Computed values

At the r²SCAN+rVV10 level, a neutral vacancy on the manganese sublattice in MgMnO₃ [R-3] shows a change in net magnetic moment per vacancy of 0.90 μ_B. According to the study of adsorption in HSE06 (starting from r²SCAN+rVV10's structures), ScInTe₃(010) [Cmc2₁] has an energy of adsorption of CO from the Heyd–Scuseria–Ernzerhof (HSE06) functional of 0.02 eV. According to DFT-r2SCAN, Zr₇Pt₃ [P6₃mc] has a ΔE_f of -0.74 eV/atom. At the DFT-r2SCAN level, SmUN₂ [P4/mmm] shows an average volume per atom of 15.4 Å3/atom. According to DFT-r2SCAN, ThIrGa [P-62m] has a bulk modulus B of 141 GPa. At the DFT-r2SCAN level, LiAl₁₂(110) [I4/mmm] shows a r2SCAN-calculated oxygen adsorption energy ΔE_O of -1.924 eV. At the DFT-r2SCAN level, NdAu₂Al₂ [P4/nmm] shows a G of 44 GPa and a tensile modulus of 116 GPa. At the DFT-HSE06 level, Cu4TiTe4 [I-42m] shows a calculated direct band gap of 1.84 eV and a calculated E_g (with SOC) of 1.44 eV. According to DFT-r2SCAN, NiGe(BO3)2 [R-3] has an average volume per atom of 8.6 Å3/atom. According to r²SCAN+rVV10, Nb₆Pd₇Al₁₆(100) [Fm-3m] has a vacuum work function of 4.56 eV. At the r²SCAN+rVV10 level, KNd2NbO6 [P21/c] shows an average volume per atom of 14.9 Å3/atom. At the DFT-r2SCAN level, anti-CdI2-type dititanium monoxide [P-3m1] shows a net magnetization of 0.00 μB/atom.